Task: estimate the r²SCAN result for Zn5Ga6 [C2/m, #12].
Answer: color coordinate L* 91, a* value 0.00, CIELAB yellow-blue coordinate b* -1 and C*_ab 1

Task: estimate the r²SCAN result for LaIn2Ge [P4/mmm].
Answer: color coordinate L* 87, a* value 1, CIELAB yellow-blue coordinate b* 3 and C*_ab 4

Task: estimate the r²SCAN result for Y6Ge2As3Se [C2/m, #12].
Answer: color coordinate L* 63, a* value 2, CIELAB yellow-blue coordinate b* -2 and C*_ab 3

Task: estimate the r²SCAN result for La3Rh2Ag2Ge4 [Immm, #71].
Answer: color coordinate L* 72, a* value -1, CIELAB yellow-blue coordinate b* 3 and C*_ab 3

Task: estimate the r²SCAN result for Hf3Zn3Al [Imm2, #44].
Answer: color coordinate L* 73, a* value 1, CIELAB yellow-blue coordinate b* 1 and C*_ab 2

Task: estimate the r²SCAN result for Zr5Ru6Sb [Immm, #71].
Answer: color coordinate L* 76, a* value 0.00, CIELAB yellow-blue coordinate b* 0.00 and C*_ab 0.00

Task: estimate the r2SCAN+rVV10 result for CdBiSb [C2, #5].
Answer: color coordinate L* 86, a* value -1, CIELAB yellow-blue coordinate b* 0.00 and C*_ab 1

Q: What does r²SCAN give for LaCoRhAs2 [P4/nmm, #129]?
A: The color coordinate L* is 70, the a* value is 1, the CIELAB yellow-blue coordinate b* is 1 and the C*_ab is 1.

Q: What does r²SCAN give for ε-Cu3Sn [Cmcm, #63]?
A: The color coordinate L* is 79, the a* value is -3, the CIELAB yellow-blue coordinate b* is -5 and the C*_ab is 6.

Q: What does r²SCAN give for Sr2RuGa2 [C2/m, #12]?
A: The color coordinate L* is 77, the a* value is -1, the CIELAB yellow-blue coordinate b* is 4 and the C*_ab is 4.

Task: estimate the r²SCAN result for SrCaGa [Pnma, #62].
Answer: color coordinate L* 83, a* value -3, CIELAB yellow-blue coordinate b* 16 and C*_ab 17

Q: What does r²SCAN give for Nd2Zn5Pb [Cmcm, #63]?
A: The color coordinate L* is 77, the a* value is 0.00, the CIELAB yellow-blue coordinate b* is -5 and the C*_ab is 5.

Task: estimate the r²SCAN result for Sc2IrGe2 [P4/mbm, #127].
Answer: color coordinate L* 72, a* value 3, CIELAB yellow-blue coordinate b* -2 and C*_ab 4

Task: estimate the r²SCAN result for Ca2Au3 [P4/mbm, #127].
Answer: color coordinate L* 81, a* value 3, CIELAB yellow-blue coordinate b* 3 and C*_ab 4

Task: estimate the r²SCAN result for Ba2Ag5Al4Ge [Amm2].
Answer: color coordinate L* 79, a* value 1, CIELAB yellow-blue coordinate b* -3 and C*_ab 3

Task: estimate the r²SCAN result for Mg2Ir3In [Cmmm, #65].
Answer: color coordinate L* 76, a* value 0.00, CIELAB yellow-blue coordinate b* 1 and C*_ab 1